Calculated properties

bare W(110), reaction Mo(CO)6 → Mo(CO)5* + CO* at a full inhibitor layer of hexafluoroacetylacetone (enol) (bound by Hhfac → C5HO2F6* + ½ H2; 2.0 per nm²), 1.48 nm² cell / rev-vdW-DF2//r2SCAN+rVV10 (remark: not checked against measurements; the inhibitors move aside, over an unknown barrier; the top may be a constrained point on the way into the layer) / ETS relative to the separated reactants: 0.37 eV / change in transition-state energy due to the inhibitor (inhibited − uninhibited, most favorable site on each): 5.21 eV
amorphous Si3N4 with 4.3 NH2 and 4.3 NH per 100 Å² of surface, reaction [C6H5S]* + MoCl5 → Cl* + [C6H5S]MoCl4 at a full inhibitor layer of benzenethiol (bound by PhSH + NH2* → C6H5S* + NH3; 3.4 per nm²), 1.16 nm² cell / rev-vdW-DF2//r2SCAN+rVV10 (remark: not checked against measurements; from a constrained structure, not a true saddle; its edge-sharing tetrahedra may be unusually reactive; one patch of a glass that a learned potential made; the slab has a lower form) / ETS relative to the separated reactants: 0.78 eV / reaction barrier from the adsorbed state: 1.32 eV
amorphous SiO2 with 4.1×10¹⁴ OH/cm², reaction [C4H10O3P]* + Mo(CO)6 → [C4H10O3P]Mo(CO)5* + CO at a full inhibitor layer of butylphosphonic acid (bound by BuPO3H2 + OH* → PC4H10O3* + H2O; 3.4 per nm²), less one molecule per cell,, 1.45 nm² cell / ωB97M-V//r2SCAN+rVV10 (remark: not checked against measurements; an unconfirmed saddle; one patch of a glass that a learned potential made; the slab has a lower form) / ETS relative to the separated reactants: 0.41 eV / reaction barrier from the adsorbed state: 1.40 eV
Ru(0001) (clean surface), reaction Hf(NEtMe)4 → C12H31HfN4* + H* (by C-H scission; Hf(NEtMe)4 = tetrakis(ethylmethylamido)hafnium) at a full inhibitor layer of ethanol (bound by EtOH → C2H5O* + ½ H2; 5.7 per nm²), 1.57 nm² cell / optB88-vdW//r2SCAN+rVV10 (remark: not checked against measurements; an unconfirmed saddle; the inhibitors move aside, over an unknown barrier) / ETS relative to the separated reactants: 0.90 eV / reaction barrier from the adsorbed state: 1.84 eV / change in transition-state energy due to the inhibitor (inhibited − uninhibited, most favorable site on each): 3.53 eV